Simulation summary

monoclinic hafnium oxide, Ca on the Hf site complexed with Si on the Hf site, charge -1, spin 1/2, about C1 symmetry, nucleus: O with 1 O at 2.10 Å and 3 Hf at 2.10 to 2.15 Å, 2.1 Å from the atom with the most spin | r2SCAN on HSE06 geometries (remark: this charge is never the stable one; in a test radical the isotropic part was over 25% off the all-electron value) | isotropic ¹⁷O HFCC -99.2 MHz | A_dip(¹⁷O) (A∥ = A_iso + 2A_dip) -76.2 MHz